Calculated properties

compound  space group  theory  result  experiment
orthorhombic Ca2GeS4  Pnma  r2SCAN+rVV10  average atomic basin volume of calcium from Bader analysis 13.7 Å3; average atomic basin volume of germanium from Bader analysis 13.0 Å3; average atomic basin volume of sulfur from Bader analysis 33.6 Å3  -
monoclinic Sc6RuIn3  P21/m  DFT (r2SCAN)  Sc 3d projected DOS at the Fermi level (states/eV per Sc atom) 0.63; Ru 4d projected DOS at the Fermi level (states/eV per Ru atom) 0.17; In 5s projected DOS at the Fermi level (states/eV per In atom) 0.016; In 5p projected DOS at the Fermi level (states/eV per In atom) 0.23  -
orthorhombic ZrAuInGa  Pmmm  DFT (r2SCAN)  D(E_F) with spin-orbit interaction 0.32 per eV per atom  -
monoclinic YSc5  Cm  DFT (r2SCAN)  slope of ln(magnetic moment) vs. ln(volume) 0.04; B 53.1 GPa  -
Y3AlC3  Pmma  r2SCAN+rVV10  principal component of the electric field gradient at the aluminum site -4.00 ×10²¹ V/m²; EFG asymmetry (Al) 0.06; Al quadrupolar coupling magnitude 14.2 MHz; highest Al NQR frequency 4.25 MHz  -
tetragonal ZrCuAs2  P4/nmm  DFT (r2SCAN)  elastic tensor component C11 195 GPa; elastic tensor component C12 93.1 GPa; elastic tensor component C13 86.1 GPa; elastic tensor component C33 172 GPa; elastic tensor component C44 48.0 GPa; elastic tensor component C66 67.0 GPa  -
orthorhombic LaMgCu2  Pmmn  DFT (r2SCAN)  resistivity × MFP, worst axis 21.4 ×10⁻¹⁶ Ω m²  -
YHfCu4  P4/mmm  DFT (r2SCAN)  average imaginary part of the interband relative permittivity (800–2500 nm) 24  -
Eu2GeMoO8  I-4  DFT (r2SCAN)  in-plane electron effective mass m*_ab 7.5 m_e  -
orthorhombic CaRhGa2  Pnma  DFT (r2SCAN)  imaginary dielectric function ε_2 (interband only) at 0.5 eV 38; imaginary dielectric function ε_2 (interband only) at 0.75 eV 40; imaginary dielectric function ε_2 (interband only) at 1 eV 35; imaginary dielectric function ε_2 (interband only) at 1.25 eV 30; imaginary dielectric function ε_2 (interband only) at 1.5 eV 24; imaginary dielectric function ε_2 (interband only) at 2 eV 20  -
tetragonal La2HfN2Se2  I4/mmm  DFT (r2SCAN)  VB1–VB2 splitting 0.00 eV  -
elpasolite-type K2NaGaF6  Fm-3m  DFT (r2SCAN)  incompressibility 53 GPa  bulk modulus 51.3 GPa